compound & symmetry & case & functional & remark & transverse orbital magnetoresistance ratio averaged over three axes for field times mean free path of 100 T nm [%] & transverse orbital magnetoresistance ratio averaged over three axes for field times mean free path of 1000 T nm [%] & orbital contribution to the longitudinal magnetoresistance at Bλ = 100 T nm, averaged over x, y and z [%] & orbital contribution to the longitudinal magnetoresistance at Bλ = 1000 T nm, averaged over x, y and z [%] \\
\hline
Sn3Ti2 & Cmce & r2SCAN structure, axes a < c < b & HSE06 + Boltzmann transport with a constant mean free path & not checked against measurements & 3.0 & 78 & 1.6 & 29 \\
C14 Laves phase Na2Ba & P63/mmc & r2SCAN structure & LAK + Boltzmann transport with a constant mean free path & not checked against measurements; a lower, magnetic state may exist & 6.4 & 110 & 2.4 & 24 \\
BaSi & Cmcm & r2SCAN structure, axes c < a < b & PBEsol + Boltzmann transport with a constant mean free path & not checked against measurements & 1.9 & 84 & 0.36 & 5.4 \\
beta′-ZnAg & - & r2SCAN structure & HSE06 + Boltzmann transport with a constant mean free path & not checked against measurements & 0.64 & 16 & 0.15 & 6.2 \\